DFT results

A surface C atom (bonded to 3 H, and to C of the adsorbate; 0.2 Å above the adsorbate-free surface's top heavy atom) beside reacted 2,2,6,6-tetramethyl-3,5-heptanedione (enol) (turned into C12H23O2 (with CH3 from the slab, on Si)) on amorphous SiO2 with 4.1 Si-CH3 per nm² (coverage 0.34 per nm²) was studied in r2SCAN+rVV10 (remark: one small patch, and a learned potential made the glass; other products may be lower), where its bond length C-H equals 1.09 Å and its bond length C-C (to the adsorbate) equals 1.52 Å.

Within r2SCAN+rVV10, a C atom (bonded to 3 H and C) of intact adsorbed EtOH on amorphous HfO2 bearing 6.7 OH groups per square nanometer (coverage 0.84 per nm²) (remark: one small patch, and a learned potential made the glass) is found to have a bond length C-H of 1.09 Å, a bond length C-C of 1.51 Å and a height above the adsorbate-free surface's top heavy atom of -0.3 Å.

A C atom (bonded to 2 H, C and S) of intact adsorbed BuSH on bare Mo(110) (coverage 0.89 per nm²) was studied in r2SCAN+rVV10 (remark: at best metastable, as a reacted form is lower), where its bond length C-H equals 1.09 Å, its bond length C-C equals 1.51 Å, its bond length C-S equals 1.85 Å and its height above the adsorbate-free surface's top heavy atom equals 3.3 Å.

A C atom (in a molecule with no bond to the surface; bonded to 3 H and C) of intact adsorbed acetic acid on hydroxylated α-Al2O3(0001) slab carrying 15.3 bridging OH groups per square nanometer of surface (coverage 0.73 per nm²) was studied in r2SCAN+rVV10, where its bond length C-H equals 1.09 Å, its bond length C-C equals 1.50 Å and its height above the adsorbate-free surface's top heavy atom equals 4.5 Å.

Within r2SCAN+rVV10, a C atom (bonded to 3 H and C; one of 2 alike) of intact adsorbed acetylacetone (enol) on clean Si(100)-p(2×2) with buckled dimers (coverage 0.85 per nm²) (remark: at best metastable, as a reacted form is lower) is found to have a bond length C-H of 1.09 Å, a bond length C-C of 1.52 Å and a height above the adsorbate-free surface's top heavy atom of 2.0 Å.

A C atom (in C2H5Zn; bonded to 3 H and C) of reacted ZnEt2 (split into C2H5Zn (on O) and C2H5 (on In)) on pristine surface of amorphous InGaZnO4 (coverage 0.86 per nm²) was studied in r2SCAN+rVV10 (remark: one small patch, and a learned potential made the glass; other products may be lower), where its bond length C-H equals 1.09 Å, its bond length C-C equals 1.53 Å and its height above the adsorbate-free surface's top heavy atom equals 1.0 Å.

Within r2SCAN+rVV10, a C atom (bonded to H, O and C, and to Ru of the surface) of intact adsorbed benzaldehyde on clean (0001) surface of ruthenium (coverage 0.99 per nm²) is found to have a bond length C-H of 1.09 Å, a bond length C-O of 1.36 Å, a bond length C-C of 1.45 Å, a bond length C-Ru (to the surface) of 2.15 Å and a height above the adsorbate-free surface's top heavy atom of 2.0 Å.

A C atom (in C4H10AlO; bonded to H, O and 2 C) of reacted AlMe2(OiPr) (split into C4H10AlO (on Ni and Si) and CH3 (on Si)) on pristine (010) facet of Pnma NiSi (smallest lattice constant b) (coverage 0.44 per nm²) was studied in r2SCAN+rVV10 (remark: the thin slab distorts; the surface is metastable, as it has a lower form; other products may be lower), where its bond length C-H equals 1.09 Å, its bond length C-O equals 1.49 Å, its bond length C-C equals 1.51 Å and its height above the adsorbate-free surface's top heavy atom equals 2.9 Å.

Within r2SCAN+rVV10, a C atom (bonded to 3 H and Si; C-Si 1.85 Å) of intact adsorbed SiMe2(NMe2)2 on clean AlN(10-10) surface (coverage 1.08 per nm²) (remark: at best metastable, as a reacted form is lower) is found to have a bond length C-H of 1.09 Å and a height above the adsorbate-free surface's top heavy atom of 2.9 Å.

Within r2SCAN+rVV10, a C atom (in CH3AlCl; bonded to 3 H and Al) of reacted AlMe2Cl (split into CH3AlCl (on Co and Si) and CH3 (on Si)) on uncovered (111) face of CoSi2 with a terminal silicon–cobalt–silicon trilayer (coverage 0.91 per nm²) (remark: other products may be lower) is found to have a bond length C-H of 1.09 Å, a bond length C-Al of 1.94 Å and a height above the adsorbate-free surface's top heavy atom of 3.4 Å.

A C atom (bonded to H, C and N; one of 2 alike) of intact adsorbed 1,3-dimethylimidazol-2-ylidene on clean (111) surface of copper (coverage 1.14 per nm²) was studied in r2SCAN+rVV10, where its bond length C-H equals 1.08 Å, its bond length C-C equals 1.35 Å, its bond length C-N equals 1.37 Å and its height above the adsorbate-free surface's top heavy atom equals 4.5 Å.

Within r2SCAN+rVV10, a C atom (bonded to 3 H and Si; one of 3 alike) of intact adsorbed SiMe3(NMe2) on clean Ge(100)-p(2×2) with buckled dimers (coverage 0.78 per nm²) is found to have a bond length C-H of 1.09 Å, a bond length C-Si of 1.86 Å and a height above the adsorbate-free surface's top heavy atom of 2.9 Å.

A C atom (bonded to 3 H and Si; one of 3 alike) of intact adsorbed SiMe3F on clean NiAl(110) surface (coverage 1.08 per nm²) was studied in r2SCAN+rVV10, where its bond length C-H equals 1.09 Å, its bond length C-Si equals 1.85 Å and its height above the adsorbate-free surface's top heavy atom equals 3.7 Å.

A C atom (bonded to 3 H and O) of intact adsorbed MeOH on clean GaAs(110) surface (coverage 0.74 per nm²) was studied in r2SCAN+rVV10, where its bond length C-H equals 1.09 Å, its bond length C-O equals 1.44 Å and its height above the adsorbate-free surface's top heavy atom equals 2.4 Å.